Simulation summary

formula, space group, system, theory, remark, result
NbW3Se6Te2, Pm, "neutral interstitial Li atom, simulation box of 24 atoms", r2SCAN+rVV10, "doubtful: the cells may differ in a second way, such as a distortion that only some of them made, so their differences needn't come from the stated change", density of states within about 0.4 eV of the Fermi energy 0.199 states/eV per atom
YCo4Sn2Ge4, I-42m, -, PET-OMat-S (machine-learned potential), -, average volume per atom 16.7 A^3/atom